First-principles data

Within HSE06, strontium carbonate (R3m, rhombohedral) (ε_biax = -1.5% in the (11-20) plane) is found to have a calculated minimum direct band gap of 6.547 eV, an energy difference ΔE with respect to the unstrained lattice of 2.545 meV atom⁻¹ and a mean in-plane stress (negative in compression) of -1.750 GPa. PS (C2/c, monoclinic) (pressure: 1 GPa) was studied in DD-RSH-CAM, where its calculated minimum direct band gap equals 3.331 eV. Within HSE06, PbSn₂ZnS₄ (Cm, monoclinic) (ε_biax = -3% in the (100) plane) is found to have a calculated minimum direct band gap of 1.831 eV, an energy difference ΔE with respect to the unstrained lattice of 7.446 meV atom⁻¹ and a mean in-plane stress (negative in compression) of -1.578 GPa. Mg₂CdZn₂Se₅ (R3m, rhombohedral) (+1.5% (0001) biaxial strain, out-of-plane dimension fixed) was studied in PBEsol, where its calculated minimum direct band gap equals 1.054 eV.